Calculated properties

When the etch step (*O)3SiF + PF5(g) → (*O)2SiF2 + *OPF4 (PF5 breaking the Si-O back bond) on amorphous SiO₂ slab terminated with OH at an areal density of 4.1 nm⁻² (fourfold-coordinated Si, initially 1.58 Å from F and 1.60/1.61/1.63 Å from its O neighbors, 1.60 Å bond dissociates, 1.45 nm² simulation cell) is calculated with r2SCAN+rVV10 (remark: one patch of a glass that a learned potential made; one site of one small amorphous model; the reference surface relaxed to a lower form; the surface is metastable, as it has a lower form), the zero-point energy term ΔZPE in the reaction barrier from the adsorbed state is 0.01 eV, the zero-point energy correction to the TS energy with respect to the isolated reactants is 0.03 eV, the change in zero-point energy upon adsorption, before reaction is 0.02 eV and the ΔZPE_rxn (separated reactants → product) is 0.02 eV.